Simulation summary

With r²SCAN+rVV10, we obtain for a neutral missing La atom (v_La) (next to 3 Sn and 3 Te) in La6 S1 Sn2 Te3 (P-1) (calculated in a cell of 36 atoms) an electronic density of states near the Fermi level (within about 0.4 eV) of 0.393 states/eV per atom.

Calculations on Ba1 Ga1 P1 Zn2 (I4mm) with optPBE-vdW yield an electronic density of states near the Fermi level (within about 0.4 eV) of 0.200 states/eV per atom.

With r²SCAN+SOC, we obtain for a neutral missing W atom (v_W) in Mo1 P3 Ta1 W1 (R3) (calculated in a cell of 24 atoms) an electronic density of states near the Fermi level (within about 0.4 eV) of 0.340 states/eV per atom.

With r2SCAN, we obtain for a Fe-on-Co substitution (Fe_Co) (site 4 of 4) in Co1 Cu1 (P3m1) (with 6.25% iron) an electronic density of states near the Fermi level (within about 0.4 eV) of 0.551 states/eV per atom, a spin polarisation of the electronic states near the Fermi level of -48.10 %, a total magnetic moment per cell of 28.68 Bohr magnetons and a highest spin moment of any atom of 2.818 Bohr magnetons.

With HSE06, we obtain for a neutral Zr-on-Zn antisite in Zr2RuZn3 (R-3m) (24-atom cell) an electronic density of states near the Fermi level (within about 0.4 eV) of 0.634 states/eV per atom.

With SCAN+rVV10, we obtain for an Ir-on-vanadium substitution (Ir_V) in A15 V3Sn (1 out of 24) an electronic density of states near the Fermi level (within about 0.4 eV) of 1.042 states/eV per atom.

With GAM, we obtain for Bi1 Ga1 Sn6 (P4/mmm) an electronic density of states near the Fermi level (within about 0.4 eV) of 0.557 states/eV per atom.

Calculations on a Br-on-Te substitution (Br_Te) (4-fold site) in Rh3 Te8 (R-3) (1 out of 24) with r²SCAN+rVV10 yield an electronic density of states near the Fermi level (within about 0.4 eV) of 0.300 states/eV per atom.